Computed values

We ran r²SCAN+rVV10 on Ba$_{4}$Br$_{2}$Si$_{3}$ (#14) and found that its electron effective mass along [001] is 0.98 mₑ, its electron m* (∥ b) is 10 mₑ and its effective electron mass along a* is 25 mₑ.